SOGGA gives CoPtNi2SiGe in Imm2 (remark: doubtful: it includes the strain energy of another functional's geometry) an enthalpy of mixing ΔH_mix from the P4mm end members CoPtNi2Ge2 and CoPtNi2Si2 of 6.665 meV per atom.